Crystal; Symmetry; System; Theory; Remark; Electron band mass [m_0]
Al₂PSb; P-4m2, tetragonal; +1.5% uniaxial strain along [001], other dimensions held; DFT-PBEsol; doubtful; 0.27